| formula | case | method | remark | result |
|---|---|---|---|---|
| film of Au(111) on ZrSiO4(100) | - | r²SCAN+rVV10 | - | interfacial separation 2.30 Å |
| In in place of Si at the interface of C49-TiSi2(021) on Si(110) | 1.19×10¹⁴ per cm² | r2SCAN | the contact is strongly strained; the reference site may not be converged; a lone dopant may differ; an idealized interface; this method failed its lab check | E_seg (from bulk Si) -1.47 eV; ΔE_seg from C49-TiSi2 -1.00 eV; impurity energy difference between bulk C49-TiSi2 and bulk Si, E(C49-TiSi2) − E(Si) -0.46 eV |
| P-3m1 Ta2C(0001) on a P-6m2 LiPd(0001) substrate | - | r²SCAN+rVV10 | - | interface separation energy 4.35 J m⁻²; closest atomic contact across the interface 2.53 Å; Φ(film) − Φ(substrate) -0.18 eV |
| Rh(001) on La2SiO5(−101) (X1 oxyorthosilicate structure) | - | r²SCAN+rVV10 | - | interfacial separation 1.61 Å |